formula	space group	system	theory	remark	result
Cd4ZnHgS3Te3	Cm, monoclinic	-	PET-OMAD-S (machine-learned potential)	-	bulk modulus B_0 49 GPa
ordered Mg0.75Cd1.25Si	P-43m, cubic	-	PET-OMAD-S (machine-learned potential)	-	volume 21 Å3/atom
Nb3Mo13	Amm2, orthorhombic	C_i⁰, 32-atom cell	MS-B86bl	-	mean density of states in a window of roughly ±0.4 eV centred on E_F 0.569 states/eV per atom
MgAl2Te4	Ama2, orthorhombic	-	MGGAC	-	average electron effective mass 0.28 m₀
(101) NdCo2As2 surface	I4/mmm, tetragonal	3.7 Å film	PET-OMat-S (machine-learned potential)	-	E_surf 1.0 J/m2
(11-20) La2CoSi surface	R3m, rhombohedral	6.1 Å film	HISS	-	calculated band gap E_g 0.0 eV
ordered FrNa0.75Li0.25Te	I-42m, tetragonal	-	r2SCAN	-	hole effective mass (harmonic mean over directions) 0.905 m₀; energy relative to the composition-weighted average of FrNaTe and FrLiTe in their P4/nmm forms 6.798 meV atom⁻¹
Cd2Sn2S3Te	P4mm	-	r2SCAN	-	cell length a 4.085 Å; cell parameter along the c axis 11.92 Å; density 5.725 g/cm3; mean nearest-neighbor separation 2.713 Å; average distance from S to its 6 nearest neighbors 2.903 Å
Co2Pt6Ni	Fmmm, orthorhombic	-	r²SCAN+rVV10	-	mean density of states in a window of roughly ±0.2 eV centred on E_F 0.716 states/eV per atom; DOS spin polarization near E_F -51.35 %; largest local spin magnetic moment μ_spin 2.263 Bohr magnetons
(0001) MnFe3 surface	P6_3/mmc, hexagonal	9.7 Å film	r2SCAN	-	largest local spin magnetic moment μ_spin 4.072 Bohr magnetons
Ir2Zn2Ga	P4/mbm, tetragonal	Sn_Zn, 1 in 12	PBEsol	-	mean density of states in a window of roughly ±0.4 eV centred on E_F 0.328 states/eV per atom
Ba6PtAs2	P-1, triclinic	-	r2SCAN	-	cell length a 4.716 Å; lattice constant b 9.623 Å; cell parameter along the c axis 10.76 Å
NaP	-	(001)-oriented slab, about 10 Å thick, with Cs for the outermost Na	vdW-DF	-	VBM depth below vacuum 0.9 eV
ordered MgGeSeS0.5Te1.5	Cm, monoclinic	-	PBEsol	-	formation energy -0.4 eV per atom
CoPd4Al5	P4/mmm, tetragonal	-	MACE-MPA-0 (machine-learned potential)	without LO-TO splitting	highest phonon wavenumber at q = 0 (without LO–TO splitting) 333 cm-1
ZrTi2Ir	Ama2, orthorhombic	-	vdW-DF3-opt2	doubtful: it includes the strain energy of another functional's geometry	formation energy -0.5 eV per atom
Ni12P5	P-1, triclinic	v_P⁰ (10-fold site), 34-atom cell, P-rich	HSE06	doubtful: it includes the strain energy of another functional's geometry	E_f 2.4 eV
K4Ag3AuC8	Fmmm, orthorhombic	-	HSE06	-	volume 26 Å3/atom
A15 Mo3Pt	Pm-3n	-	HSE06	-	mean density of states in a window of roughly ±0.4 eV centred on E_F 0.815 states/eV per atom
La3AlGa4SnO14	P3, trigonal	-	HSE06	-	volume 13 Å3/atom
WGe2	I4/mmm	-	TASK	-	mean density of states in a window of roughly ±0.2 eV centred on E_F 0.158 states/eV per atom; ⟨v_F⟩ 5.037 10⁵ m/s
pyrite-type GeN2	-	F_N, 3.12% F	DD-PBE0+SOC	-	calculated largest E_g near the Fermi energy 3.381 eV; calculated HOMO-LUMO energy gap ΔE_HL 3.381 eV
Fe3Al	Fm-3m	Nb substituting for Fe (next to 4 Al and 4 Fe), 1 in 24	HISS	-	mean density of states in a window of roughly ±0.4 eV centred on E_F 0.222 states/eV per atom; DOS spin polarization near E_F -10.49 %; net spin magnetization integrated over the cell 59.84 Bohr magnetons; largest local spin magnetic moment μ_spin 3.159 Bohr magnetons
PtPbAsO6	P312, trigonal	Pt_i⁰, 27-atom cell, from the pure elements	HSE06	doubtful: it includes the strain energy of another functional's geometry	E_f 1.7 eV
ordered Ba0.5Ca0.5Al2O4	Pm, monoclinic	-	SevenNet-0+D3(BJ) (machine-learned potential)	-	Debye temperature derived from elastic moduli 533.3 K
Ga7P3As4	R3, rhombohedral	Bi_As (site 2 of 2), 1 in 8	vdW-DF2	-	calculated largest E_g near the Fermi energy 0.635 eV; calculated HOMO-LUMO energy gap ΔE_HL 0.635 eV
V4AuC2S	P-6m2	(11-20) surface, 6.0 Å film	HSE06	-	mean density of states in a window of roughly ±0.2 eV centred on E_F 0.437 states/eV per atom
Ti7Nb3Ga3Sb3	P-62m, hexagonal	-	LDA	-	mean density of states in a window of roughly ±0.4 eV centred on E_F 0.884 states/eV per atom
Ba4BiTeO	Cmcm, orthorhombic	v_Ba⁰ (13-fold site), 28-atom cell	r2SCAN	-	mean density of states in a window of roughly ±0.4 eV centred on E_F 0.451 states/eV per atom
SnGe3	R3m	neutral Sn interstitial, 32-atom cell, Ge-rich	PBEsol	-	E_f 1.7 eV
Sr2MgAl7	P-4m2, tetragonal	Ge_Al (site 3 of 5), 1 in 28	r2SCAN	-	cell length a 4.470 Å; cell parameter along the c axis 11.41 Å; average distance from the dopant site to its 4 nearest neighbors 2.671 Å; ΔV/V (per-atom volumes) 0.032 %
MgZrPtPd	F-43m	In substituting for Mg, 1 in 8	HSE06	-	substitution energy E_sub 0.0 eV